PBEsol run on ordered Hf₀.₇₅Zr₀.₂₅O₂ [Pmm2, no. 25], neutral missing Hf atom (site 2 of 2), calculated in a cell of 24 atoms (remark: doubtful: the moment doesn't fit the electron count, so bands are partly filled on this k-mesh) finished: total spin magnetic moment of the cell = 1.722 μ_B, largest on-site spin moment = 0.322 μ_B
PBE run on GaAlO₃ [Cm, no. 8], neutral missing Ga atom (6-fold site), calculated in a cell of 30 atoms finished: total spin magnetic moment of the cell = 2.999 μ_B, largest on-site spin moment = 0.418 μ_B
r2SCAN run on 3C-AlN, Fe replacing Al, sublattice concentration 1/27 finished: total spin magnetic moment of the cell = 5 μ_B, largest on-site spin moment = 3.857 μ_B
PBE run on antifluorite Mg₂Ge [Fm3̄m, no. 225], neutral B interstitial defect, calculated in a cell of 24 atoms (remark: doubtful) finished: total spin magnetic moment of the cell = 0.051 μ_B, largest on-site spin moment = 0.004 μ_B
LDA run on K5Cl3Br2 [C2/m], S substituting for Cl (site 2 of 2), 16.7% S finished: total spin magnetic moment of the cell = 1 μ_B, largest on-site spin moment = 0.434 μ_B
SCAN run on Y₂PF₃ [Cmmm, no. 65], Si replacing P, sublattice concentration 1/4 finished: total spin magnetic moment of the cell = 1 μ_B, largest on-site spin moment = 0.223 μ_B
BLYP run on InAlN2 [P3m1], neutral In vacancy, 36-atom cell finished: total spin magnetic moment of the cell = 3 μ_B, largest on-site spin moment = 0.597 μ_B
PBEsol run on ordered Ge₀.₅Si₂.₅N₄ [Pm, no. 6], neutral missing Si atom (site 5 of 5), calculated in a cell of 28 atoms (remark: doubtful: the moment doesn't fit the electron count, so bands are partly filled on this k-mesh) finished: total spin magnetic moment of the cell = 2.898 μ_B, largest on-site spin moment = 0.630 μ_B